formula, space group, case, method, remark, log10 of the boron solubility (atoms per host atom) at 100 °C, log10 of the boron solubility (atoms per host atom) at 400 °C, log10 of the boron solubility (atoms per host atom) at 800 °C
C1 Ta2, "P-3m1, #164", "B_i, p(B2H6) = p(H2) = 1 bar, assuming no compound formation", r2SCAN meta-GGA, "not checked against measurements; beyond the dilute limit, so only a formal value", 1.7, 3.2, 3.9
CoSi, P213, "interstitial B, under 1 bar each of B2H6 and H2, if no compound forms", r²SCAN+rVV10 on rescaled r²SCAN geometries, not checked against measurements, -33.4, -16.5, -8.5
Fe, "Im-3m, #229", "vacancy-trapped boron, ferromagnetic, equilibrium vacancy concentration, B2H6 and H2 at 1 bar each, assuming no compound formation", RPBE, "not checked against measurements; beyond the dilute limit, so only a formal value", -1.2, 2.3, 4.0